Calculations on Y₂ZrSb₃ (space group I4/mmm, #139) with r²SCAN+SOC (remark: doubtful: it includes the strain energy of another functional's geometry) yield a formation energy of -1.2 eV per atom. With DFT-r2SCAN, we obtain for Sr₅Sn₂ (space group C2/c, #15) a formation energy of -0.6 eV per atom.